First-principles data

With r²SCAN, we obtain for a substitutional Cd atom (Cd(In)) in indium (In) (I4/mmm, tetragonal) (substitution level 1/27) (remark: doubtful: the k-mesh, or the interpolation on it, may be too coarse) a lattice constant a of 3.414 Å and a lattice constant c of 4.485 Å.

Calculations on the (110) surface of tetragonal SiS2 (I-42d) (9.5 Å film) with GGA-PBE (remark: doubtful: it includes the strain energy of another functional's geometry) yield a surface energy of 0.57 J/m².

With LDA, we obtain for MgPbSSe (R3m) an elastic constant C13 of 48.96 GPa, an elastic constant C33 of 108.6 GPa and an elastic constant C44 of 46.87 GPa.

With GGA-PBEsol, we obtain for CsCl-type CuZr a volume of 16.8 Å³ per atom.